Simulation summary

N on O's site in amorphous Ga-Zn oxide (Ga:Zn = 1:1), mean over 3 sites with 1 Ga + 3 Zn around the replaced O
functional: hybrid DFT (HSE06)
remark: a learned potential made the glass; not checked against measurements, and a related check on crystals missed
energy change on filling the oxygen vacancy from ½N₂ (charge 0 before and -1 after, Fermi level at the conduction band edge, negative if favourable): -0.36 eV
energy change on filling the oxygen vacancy from ½N₂ (charge +2 before and -1 after, Fermi level at the conduction band edge, negative if favourable): -1.42 eV